## gas-phase dissociative ionization e⁻ + Hf(EtCp)(NMe2)3 → Hf(NMe2)3⁺ + EtCp + 2 e⁻
PBE0-D3(BJ)//ωB97X-D3(BJ) results
remark: not checked against measurements
thermochemical threshold energy at 0 K: 9.42 eV

## gas-phase dissociative electron attachment e⁻ + tBuCOOH → (CH3)2CC(O)OH⁻ + CH3, parent molecule: pivalic acid
CCSD(T)//ωB97X-D3(BJ) results
remark: not checked against measurements
thermochemical threshold energy at 0 K: 1.99 eV